| crystal | space group | method | result |
|---|---|---|---|
| Mg₃Ag₂Zn₂P₄ | P3̄m1 | r2SCAN | number of electrons in occupied 4d states per Ag atom 9.8; centroid of the occupied Ag 4d PDOS (E_F = 0) -6.23 eV; number of electrons in occupied 3d states per Zn atom 10; centroid of the occupied Zn 3d PDOS (E_F = 0) -8.50 eV; number of electrons in occupied 3p states per P atom 4.7; centroid of the occupied P 3p PDOS (E_F = 0) -3.98 eV |
| KAuPSe₂S | C2/m | r2SCAN+rVV10 | number of electrons in occupied 3p states per K atom 6.0; centre of gravity of the occupied K 3p states with respect to the top of the valence band -13.51 eV; number of electrons in occupied 5d states per Au atom 9.6; centre of gravity of the occupied Au 5d states with respect to the top of the valence band -3.23 eV; number of electrons in occupied 3p states per P atom 3.0; number of electrons in occupied 4p states per Se atom 4.5 |
| UNi2P2 | I4/mmm | r2SCAN | number of electrons in occupied 6d states per U atom 2.9; number of electrons in occupied 5f states per U atom 3.0; centroid of the occupied U 5f PDOS (E_F = 0) -0.72 eV; number of electrons in occupied 3d states per Ni atom 8.9; centroid of the occupied Ni 3d PDOS (E_F = 0) -2.48 eV; number of electrons in occupied 3p states per P atom 3.5 |
| Ba₂VO(PO₄)₂ | C2/c | r2SCAN+U | number of electrons in occupied 5p states per Ba atom 5.9; centre of gravity of the occupied Ba 5p states with respect to the top of the valence band -11.41 eV; number of electrons in occupied 3d states per V atom 3.0; centre of gravity of the occupied V 3d states with respect to the top of the valence band -3.40 eV; number of electrons in occupied 3p states per P atom 1.0; centre of gravity of the occupied P 3p states with respect to the top of the valence band -5.98 eV |
| La₂Rh₂Al | C2/c | r2SCAN | number of electrons in occupied 3p states per Al atom 2.0; centroid of the occupied Al 3p PDOS (E_F = 0) -2.44 eV |
| C₃H₈NaO₆P | P2₁/c | r2SCAN+rVV10 | number of electrons in occupied 2p states per O atom 4.9; centre of gravity of the occupied O 2p states with respect to the top of the valence band -3.40 eV |
| Mn2Pd5Ge | Pbam | r2SCAN | number of electrons in occupied 3d states per Mn atom 5.4; centroid of the occupied Mn 3d PDOS (E_F = 0) -3.35 eV; number of electrons in occupied 4d states per Pd atom 9.4; centroid of the occupied Pd 4d PDOS (E_F = 0) -3.40 eV; number of electrons in occupied 4s states per Ge atom 1.4; centroid of the occupied Ge 4s PDOS (E_F = 0) -9.63 eV |
| NaSrP | P6̄2m | r2SCAN+rVV10 | number of electrons in occupied 3p states per P atom 4.9; centre of gravity of the occupied P 3p states with respect to the top of the valence band -1.07 eV |
| lanthanum nickel borocarbide (LaNi₂B₂C) | I4/mmm | r2SCAN | number of electrons in occupied 5d states per La atom 2.0; centroid of the occupied La 5d PDOS (E_F = 0) -3.70 eV; number of electrons in occupied 4f states per La atom 0.2; centroid of the occupied La 4f PDOS (E_F = 0) -2.38 eV; number of electrons in occupied 3d states per Ni atom 8.8; centroid of the occupied Ni 3d PDOS (E_F = 0) -2.23 eV |
| AgMnAs₂O₇ | C2 | r2SCAN+U | number of electrons in occupied 4d states per Ag atom 9.8; centre of gravity of the occupied Ag 4d states with respect to the top of the valence band -1.45 eV; number of electrons in occupied 3d states per Mn atom 4.9; centre of gravity of the occupied Mn 3d states with respect to the top of the valence band -4.10 eV; number of electrons in occupied 4s states per As atom 0.5; centre of gravity of the occupied As 4s states with respect to the top of the valence band -10.23 eV |
| C₆H₂N₃O₇Tl | P2₁/c | r2SCAN+rVV10 | number of electrons in occupied 2p states per O atom 4.4; centre of gravity of the occupied O 2p states with respect to the top of the valence band -3.51 eV; number of electrons in occupied 2p states per N atom 1.9; centre of gravity of the occupied N 2p states with respect to the top of the valence band -7.83 eV; number of electrons in occupied 1s states per H atom 0.6; centre of gravity of the occupied H 1s states with respect to the top of the valence band -5.98 eV |
| Er₃Pd₇P₄ | C2/m | r2SCAN | number of electrons in occupied 5d states per Er atom 2.1; centroid of the occupied Er 5d PDOS (E_F = 0) -3.23 eV; number of electrons in occupied 4d states per Pd atom 9.2; centroid of the occupied Pd 4d PDOS (E_F = 0) -3.56 eV; number of electrons in occupied 3p states per P atom 3.8; centroid of the occupied P 3p PDOS (E_F = 0) -4.26 eV |